titanium aluminum nitride (Ti2AlN) (space group P63/mmc, hexagonal), Au_{Al} defect
functional: DFT (r2SCAN)
Bader charge on Au: -2.16 e
μ(Au): 0 μB
Ω_rel: 2.3 Å^3
minimum Au-Ti distance: 2.85 Å
minimum Au-Al distance: 2.94 Å

titanium monosilicide (TiSi) (space group Pnma, orthorhombic), one added atom of gold, on a Si site, having kicked out the Si atom
functional: DFT (r2SCAN)
Bader charge on Au: -1.85 e
μ(Au): 0 μB
Ω_rel: 25.4 Å^3
minimum Au-Si distance: 2.30 Å
minimum Au-Ti distance: 2.66 Å

excess Au atom in non-crystalline InGaZnO4, q = +2, average of the lowest-energy sites of the cells
functional: DFT (r2SCAN)
remark: a learned potential made the glass; charge or spin leaves the guest in some cells
Bader charge on the Au atom: 0.90 e
N↑ − N↓: 1 μB

titanium tantalum nitride (TiTaN2) (space group I41/amd, tetragonal), one added atom of gold, ordered alloy, kick-out configuration on the N site
functional: DFT (r2SCAN)
Bader charge on Au: -1.04 e
μ(Au): 0 μB
Ω_rel: 28.8 Å^3
minimum Au-Ti distance: 2.42 Å
minimum Au-Ta distance: 2.49 Å
minimum Au-N distance: 2.63 Å

osmium (Os) (space group P63/mmc, hexagonal), Au_{Os} defect
functional: DFT (r2SCAN)
Bader charge on Au: -0.39 e
μ(Au): 0 μB
Ω_rel: 2.7 Å^3
minimum Au-Os distance: 2.72 Å

niobium carbide (NbC) (space group Fm-3m, cubic), Au interstitial migration
functional: DFT (r2SCAN)
Bader atomic charge of gold in the transition-state configuration: -0.26 e
local magnetic moment on Au in the transition state: 0 μB
relaxation volume at the saddle point: 28.6 Å^3
shortest Au-C interatomic distance at the saddle point: 1.97 Å
shortest Au-Nb interatomic distance at the saddle point: 2.33 Å

molybdenum phosphide (MoP) (space group P-6m2, hexagonal), Au_{P} defect
functional: DFT (r2SCAN)
Bader charge on Au: -0.79 e
μ(Au): 0 μB
Ω_rel: 8.1 Å^3
minimum Au-Mo distance: 2.60 Å
minimum Au-P distance: 3.10 Å